Simulation summary

substitutional Sn on Al sites at the (101)[010] symmetric tilt grain boundary of θ-phase CuAl₂, substituting for Al 1.6 Å from the boundary plane, one solute atom per 0.92 nm²
functional: r²SCAN
remark: not checked against measurements; a lower structure of the clean boundary exists
segregation energy relative to a substitutional site in bulk CuAl₂ (negative = favorable segregation): -0.10 eV